First-principles data

Crystal	Symmetry	Case	Functional	Remark	E_surf [J/m²]
Fr2NbBr6	Fm-3m	(110) surface, 7.6 Å film	PET-MAD-S 1.6 (machine-learned potential)	-	0.17
Ba2LuWO6	Fm-3m	(110) surface, 11.7 Å film	r²SCAN	-	1.34
Hf2Ti4In2C	I4/mmm	(101) surface, 9.8 Å film	vdW-DF3-opt2	doubtful: it includes the strain energy of another functional's geometry	1.83
CsIF	I4/mmm, #139	(110) surface, 6.2 Å film	r²SCAN	-	0.08
Cs2PoI6	Fm-3m, #225	(111) surface, 6.8 Å film	GAM	-	0.06
RbK2OsO4	I-4m2, #119	(100) surface, 12.7 Å film	r²SCAN	doubtful: the reference from which the result counts may be unsound	0.48
Pb4SSe2Te	P4/mmm, #123	(110) surface, 9.2 Å film	r²SCAN+rVV10	-	0.33
PbSnPo2	R-3m, #166	(11-20) surface, 9.2 Å film	HSE	doubtful: it includes the strain energy of another functional's geometry	0.18